Simulation summary

[PBE] potassium iodide (KI), (001)-oriented slab, approximately 11 Å thick, with Cs on the outermost K sites: calculated smallest direct gap = 3.824 eV
[HSE06+D4] 15R-ZnS [R3m]: calculated smallest direct gap = 3.501 eV [measured: ZnS (sphalerite, F-43m): band gap 3.6 eV]
[HSE06@PBE] Hg2MgS3 [P3m1], (11-20) facet, 8.2-Å-thick slab: calculated smallest direct gap = 2.221 eV
[HSE06@PBE] GaAs, (10-10) film, about 10 Å thick: calculated smallest direct gap = 1.772 eV